DFT results

Within transition-state theory on r2SCAN+rVV10, H2 adsorbed on β-Si3N4(0001) with 6.0 OH and 6.0 NH per nm², carrying the product of Mo(CO)6 → Mo(CO)5* + CO (surface cell area 1.50 nm²) (remark: not checked against measurements; the slab has a lower form) is found to have a log10 of the rate constant for non-dissociative desorption in s⁻¹ at 350 °C of 13.1 and a log10 of the rate constant for non-dissociative desorption in s⁻¹ at 450 °C of 13.1. Within transition-state theory on rev-vdW-DF2//r2SCAN+rVV10, the etch step (*O)3SnF + HF(g) → (*O)2SnF2···*OH (HF adding across the Sn-O back bond; Sn in place of the reacting Si atom) on α-cristobalite SiO2(101) with 4.9 single silanols per nm² (1.63 nm² cell) (remark: r2SCAN+rVV10 missed its lab check on barriers) is found to have a log10 of the rate of passage through the TS in s⁻¹ per free site from the gas-phase reactant at 1 Torr and 600 °C of 4.2. Within r2SCAN, a Ga atom (bonded to 4 O; 3.22 Å from the defect) at an O vacancy holding one H (charge -1; as H on metal; the missing O was bonded to 2 In, 1 Ga and 1 Zn; nearest metals In at 2.1 Å, Ga at 2.1 Å, Zn at 2.2 Å, In at 2.3 Å and Zn at 3.3 Å) in a-InGaZnO4 (remark: not checked against measurements; a learned potential made the glass; it may ionize in a larger cell; metals trap two of the electrons, and in HSE06 such forms are almost never as stable as charge +1; without the cell's charged background, about 0.2 eV higher per unit of positive charge; with the core hole its sign may differ) is found to have an initial-state ΔBE(Ga 1s) vs. the Ga mean in the defect-free film of 0.07 eV and a Ga 1s binding energy shift in the initial-state approximation, relative to the same atom without the defect of 0.00 eV. Within optB88-vdW//rev-vdW-DF2, the reaction TiHBr3* + H* → TiBr3* + H2* on Al-terminated Al3Ti(110) (remark: this method puts whole depositions too far uphill; the program warned about an electronic state) is found to have an energy change of the surface reaction, each species adsorbed on its own of 0.58 eV.